First-principles data

When the etch step *Ga + *OH + HF(g) + NH3(g) → *Ga-F + H2O(g) + NH3(g) (HF turning OH into H2O, with NH3 as the proton's relay, with its F going to Ga) on amorphous InGaZnO₄ slab with an areal density of 6.9 OH per nm² (cell area 1.16 nm²) is calculated with r²SCAN+rVV10 (remark: one patch of a glass that a learned potential made; the surface is metastable, as it has a lower form), the d(Ga–F) of the new bond in the product is 1.75 Å. We ran r²SCAN+rVV10 on the etch step *GaF + HF(g) → *GaF-F + H (on 1 N) (HF splitting its H-F bond) on GaN(0001), with three F for every four top Ga atoms (at a site where one N atom starts bonded to Ga at 1.95, Ga at 1.95, Ga at 1.95, Ga at 1.97 Å, 1.05 nm² cell) (remark: the polar slab has an unscreened field) and found that its d(Ga–F) of the new bond in the product is 1.78 Å.